Computed values

We ran DFT-PBE on CdZn3Se3Te (space group Pmm2) (+1.8% shear strain between [010] and [100]) and found that its electron effective mass m* is 0.07 mₑ.